When the band of the antisymmetric C-H stretch of CH3 bonded to Si (mixed with the antisymmetric C-H stretch of CH3 bonded to N; 4 modes per cell) at the reacting site after the step SiMe2(NMe2)2 → SiMe2(NMe2)* + NMe2* on pristine (0001) facet of alpha-Al₂O₃ (slab model with a cell area of 1.4 nm²) is calculated with r²SCAN+rVV10 (remark: such values missed their lab check in r2SCAN+rVV10; other bonds also changed, which the equation doesn't show; the product may have lower forms), the intensity-weighted average harmonic wavenumber is 3087 cm-1, the Morse-estimated fundamental ν_01 is 2959 cm-1 and the harmonic band position after H → D exchange is 2282 cm-1. We ran r²SCAN+rVV10 on the band of the rock of CH3 bonded to Si (mixed with the antisymmetric Si-C stretch of CH3 bonded to Si; the 3rd highest in wavenumber of 3 such; one mode per cell) at the reacting site after the step N-H* + SiMe3(NMe2) → N-SiMe3* + HNMe2 on saturated AlN(101̄0) with one Al–NH₂ bond per topmost Al and one N–H bond per topmost N (slab model with a cell area of 0.9 nm²) (remark: the product may have lower forms) and found that its harmonic frequency is 664 cm-1 and its harmonic band position after H → D exchange is 502 cm-1. We ran PBEsol on the band of the Ru-C stretch of CH bonded to two C and Ru (mixed with the skeletal bend at CH bonded to two C and Ru; one mode per cell) at the reacting site after the step C5H5* → C5H4* + H* (earlier: Cp is adsorbed alone) on bare Ru(0001) surface (slab model with a cell area of 1.0 nm²) (remark: such values missed their lab check in r2SCAN+rVV10; the product may have lower forms) and found that its harmonic frequency is 395 cm-1. We ran rev-vdW-DF2 on the band of the antisymmetric deformation of CH3 bonded to O (4 modes per cell) at the reacting site after the step N-H* + SiPh(OMe)3 → N-SiPh(OMe)2* + MeOH on (0001) surface of β-Si₃N₄ bearing 6.0 NH₂ and 6.0 NH per square nanometer (slab model with a cell area of 1.5 nm²) (remark: such values missed their lab check in r2SCAN+rVV10; the product may have lower forms) and found that its intensity-weighted average harmonic wavenumber is 1439 cm-1.